First-principles data

At the r2SCAN + one-dimensional multiphonon theory with HSE06 coupling level, an Al–Al defect pair (Al_Si–Al_Si) in diamond cubic silicon (space group Fd-3m) (total magnetic moment 0 μB for q = 0 and 1 μB for q = -1) (remark: such values missed their lab check badly, and real capture can be far faster) shows a direct multiphonon capture cross-section at 300 K (electron capture at charge 0) of 7.4e-18 cm².
According to HSE06 + one-dimensional multiphonon theory, Co at the Ti position (Co_Ti) in rutile titanium dioxide (space group P42/mnm) (spin state with total moment 1 μB for defect charge 0 and 2 μB for defect charge -1, metastable form of the defect at charge -1) (remark: the same atoms are lower as another defect; a lower electronic state was found; depends on the cell's size; from an extrapolated curve; such values missed their lab check badly, and real capture can be far faster) has a direct multiphonon capture cross-section at 300 K (electron capture at charge 0) of 1.7e-21 cm², a direct multiphonon capture cross-section at 150 K (electron capture at charge 0) of 2.6e-22 cm², a direct multiphonon capture cross-section at 450 K (electron capture at charge 0) of 1.1e-20 cm², a direct multiphonon capture coefficient at 300 K (electron capture at charge 0) of 2.1e-14 cm³/s and an activation energy of the capture cross-section near 300 K (electron capture at charge 0) of 0.10 eV.
According to HSE06 + one-dimensional multiphonon theory, an O–vacancy defect pair (O_C–V_C) in 4H-silicon carbide (hk configuration on the C sublattice, M = 0 μB (q = 0) and 1 μB (q = -1), metastable geometry in the 0 charge state) (remark: such values missed their lab check badly, and real capture can be far faster) has a direct multiphonon capture cross-section at 300 K (electron capture at charge 0) of 1.4e-15 cm², a direct multiphonon capture cross-section at 150 K (electron capture at charge 0) of 2.2e-15 cm², a direct multiphonon capture cross-section at 450 K (electron capture at charge 0) of 1.1e-15 cm², a direct multiphonon capture coefficient at 300 K (electron capture at charge 0) of 2.8e-08 cm³/s and an activation energy of the capture cross-section near 300 K (electron capture at charge 0) of -0.02 eV.
At the DD-r2SCAN + one-dimensional multiphonon theory with HSE06 coupling level, a F–H defect pair (F_i–H_i) in wurtzite gallium nitride (spin state with total moment 1 μB for defect charge +1 and 0 μB for defect charge 0, metastable form of the defect at charge 0) (remark: the same atoms are lower as another defect; from an extrapolated curve; such values missed their lab check badly, and real capture can be far faster) shows a direct multiphonon capture cross-section at 300 K (hole capture at charge 0) of 2.5e-20 cm².
At the HSE06 + one-dimensional multiphonon theory level, Se at the O position (Se_O) in β-gallium oxide (O site surrounded by 4 Ga atoms averaging 2.01 Å away, m_tot(q = +5) = 1 μB, m_tot(q = +4) = 0 μB) (remark: it has rearranged away from the named sites; one charge is never the lowest (negative U); an unsure charge correction; from an extrapolated curve; other routes probably dominate; such values missed their lab check badly, and real capture can be far faster) shows a direct multiphonon capture cross-section at 300 K (electron capture at charge +5) of 2.5e-23 cm², a direct multiphonon capture cross-section at 450 K (electron capture at charge +5) of 7.3e-22 cm², a direct multiphonon capture coefficient at 300 K (electron capture at charge +5) of 5.7e-16 cm³/s and an activation energy of the capture cross-section near 300 K (electron capture at charge +5) of 0.20 eV.
At the r2SCAN + one-dimensional multiphonon theory with HSE06 coupling level, Ir at the Al position (Ir_Al) in wurtzite aluminum nitride (spin state with total moment 2 μB for defect charge -2 and 1 μB for defect charge -3, metastable form of the defect at charge -3) (remark: depends on where the coupling is taken; such values missed their lab check badly, and real capture can be far faster) shows a direct multiphonon capture cross-section at 300 K (electron capture at charge -2) of 1.3e-19 cm².
At the DD-r2SCAN + one-dimensional multiphonon theory with HSE06 coupling level, a Ti–H defect pair (Ti_Hf–H_i) in m-hafnium oxide (spin state with total moment 1 μB for defect charge 0 and 0 μB for defect charge -1, metastable form of the defect at charge 0) (remark: one charge is never the lowest (negative U); a lower electronic state was found; one vibration describes it poorly; the host also self-traps holes; other routes probably dominate; such values missed their lab check badly, and real capture can be far faster) shows a direct multiphonon capture cross-section at 300 K (hole capture at charge -1) of 8.5e-20 cm².
According to HISS + one-dimensional multiphonon theory with HSE06 coupling, a Mg–H defect pair (Mg_Hf–H_i) in HZO (space group Pc) (total magnetic moment 1 μB for q = -2 and 0 μB for q = -3) (remark: one charge is never the lowest (negative U); the pair isn't bound at some charges; one vibration describes it poorly; from an extrapolated curve; such values missed their lab check badly, and real capture can be far faster) has a direct multiphonon capture cross-section at 300 K (electron capture at charge -2) of 1.8e-23 cm².
At the HSE06 + one-dimensional multiphonon theory level, Hg at the Mg position (Hg_Mg) in magnesium oxide (space group Fm-3m) (total magnetic moment 1 μB for q = -1 and 0 μB for q = -2) (remark: such values missed their lab check badly, and real capture can be far faster) shows a direct multiphonon capture cross-section at 300 K (electron capture at charge -1) of 6.2e-16 cm², a direct multiphonon capture cross-section at 150 K (electron capture at charge -1) of 1.7e-16 cm², a direct multiphonon capture cross-section at 450 K (electron capture at charge -1) of 1.1e-15 cm², a direct multiphonon capture coefficient at 300 K (electron capture at charge -1) of 1.2e-08 cm³/s and an activation energy of the capture cross-section near 300 K (electron capture at charge -1) of 0.04 eV.
According to HSE06 + one-dimensional multiphonon theory, Se on O's site in bixbyite In2O3 (space group Ia-3) (net spin 1 μB at charge +3 and 0 μB at charge +2, in a metastable form at charge +3) (remark: it has rearranged away from the named sites; one charge is never the lowest (negative U); from an extrapolated curve; other routes probably dominate; such values missed their lab check badly, and real capture can be far faster) has a direct multiphonon capture cross-section at 300 K (electron capture at charge +3) of 3.5e-21 cm², a direct multiphonon capture cross-section at 150 K (electron capture at charge +3) of 4.6e-23 cm², a direct multiphonon capture cross-section at 450 K (electron capture at charge +3) of 6.3e-20 cm², a direct multiphonon capture coefficient at 300 K (electron capture at charge +3) of 8.8e-14 cm³/s and an activation energy of the capture cross-section near 300 K (electron capture at charge +3) of 0.19 eV.
According to HSE06 + one-dimensional multiphonon theory, N at the O position (N_O) in theta-alumina (space group C2/m) (O site surrounded by 3 Al atoms averaging 1.79 Å away, m_tot(q = +1) = 0 μB, m_tot(q = 0) = 1 μB) (remark: a lower electronic state was found; such values missed their lab check badly, and real capture can be far faster) has a direct multiphonon capture cross-section at 300 K (hole capture at charge 0) of 3e-16 cm², a direct multiphonon capture cross-section at 150 K (hole capture at charge 0) of 8.4e-17 cm², a direct multiphonon capture cross-section at 450 K (hole capture at charge 0) of 7.4e-16 cm², a direct multiphonon capture coefficient at 300 K (hole capture at charge 0) of 1.3e-09 cm³/s and an activation energy of the capture cross-section near 300 K (hole capture at charge 0) of 0.06 eV.